Simulation summary

Q: What does r²SCAN+rVV10 give for W on Al's site in In3AlAs4 (P-43m) (an ordered alloy)?
A: The nearest-neighbour W–As distance, charge state +1 is 2.46 Å and the Δr(W) from the lattice site, q = +1 is 0.01 Å.

Task: estimate the DFT-HSE06 result for the W_i defect in zincblende InAs (remark: this charge state isn't settled).
Answer: nearest-neighbour W–As distance, charge state +3 2.52 Å